With DFT-PBEsol, we obtain for a 2D form of MoO3 (-1.5% equibiaxial in-plane strain) a mean distance to the nearest neighbour of 1.758 Å, a height between the outermost atoms of 6.388 Å and a shortest distance from Mo to its first shell of neighbours of 1.672 Å.